orthorhombic CsGdMgSe3 (cesium gadolinium magnesium selenide) [No. 63]; r²SCAN+rVV10; volume 31 Å³/atom
tetragonal PdPt4Zn5 intermetallic [No. 123]; r2SCAN; unscreened plasma energy of free electrons 7.21 eV; least unscreened plasma energy over polarisations 6.64 eV; lowest plasmon 16.16 eV; plasmonic quality −ε1/ε2 at 633 nm 0.39; sunlight absorbed by an opaque piece 34 %; daylight through a 10 nm film 32 %
rhombohedral Rb4CdCl6 (rubidium cadmium chloride) [No. 167]; r²SCAN+rVV10 shifted to the HSE06 gap; refractive index at long wavelengths 1.64; electronic permittivity 2.67; refractive index at 589 nm 1.66; birefringence at long wavelengths 0.006; birefringence at 589 nm 0.006; Abbe number 45; vs experiment: refractive index 1.58 (at 589 nm)
MgGa2S4 [C2/c]; r2SCAN; hole mass (at 4° from c) 1.3 m_e; hole mass (at 4° from the normal to the bc plane) 14 m_e; hole mass (along b) 20 m_e
trigonal MgIr2Zn3Ge2 (magnesium iridium zinc germanide) [No. 156]; r2SCAN; bulk modulus 141 GPa
triclinic Gd4Al4O11 (gadolinium aluminum oxide) [No. 1]; r2SCAN; elastic constant (C11) 355 GPa; elastic constant (C12) 104 GPa; elastic constant (C13) 141 GPa; elastic constant (C22) 260 GPa; elastic constant (C23) 106 GPa; elastic constant (C33) 328 GPa
La2MgAl7 [P-4m2]; r2SCAN; volume 22 Å³/atom
NaCu(SO4)F [C2/c]; r2SCAN; hole mass (at 7° from [101]) 8.7 m_e; hole mass (along b) 20 m_e; hole mass (at 6° from [10−1]) 38 m_e
Ca3MgCu [P21/m]; r2SCAN; elastic constant (C11) 32.6 GPa; elastic constant (C12) 26.2 GPa; elastic constant (C13) 16.6 GPa; elastic constant (C22) 30.6 GPa; elastic constant (C23) 23.1 GPa; elastic constant (C33) 36.0 GPa
PuTc4As2 [Cmmm]; r2SCAN; sizes of spin moments (with spin-orbit coupling, Pu) 4.78 μB
tetragonal Li2CuTaSe4 (lithium copper tantalum selenide) [No. 111]; r²SCAN+rVV10; nearest neighbours (Ta–Se) 2.42 Å; nearest neighbours (Cu–Se) 2.44 Å; nearest neighbours (Li–Se) 2.59 Å
Ag2BiF5 [Pnma]; r²SCAN shifted to the HSE06 gap+SOC; refractive index at 589 nm (along a) 1.88; refractive index at 589 nm (along b) 1.86; refractive index at 589 nm (along c) 1.88